Formula & Symmetry & Method & Result \\
\hline
Ni2RhGa & P4/mmm & r2SCAN meta-GGA & interband ε2 (0.5 eV) 54; interband ε2 (0.75 eV) 39; interband ε2 (1 eV) 42; interband ε2 (1.25 eV) 32; interband ε2 (1.5 eV) 25; interband ε2 (2 eV) 22 \\
MnNiZn$_2$ & I4/mmm & r2SCAN meta-GGA & interband ε2 (3 eV) 15; interband ε2 (5 eV) 7.2 \\
CoNi$_2$As$_4$ & C2/m & r2SCAN meta-GGA & interband ε2 (3 eV) 19; interband ε2 (5 eV) 8.9 \\
Sr$_2$Ru$_2$Ga$_3$ & C2/m & r2SCAN meta-GGA & interband ε2 (3 eV) 9.2; interband ε2 (5 eV) 5.3 \\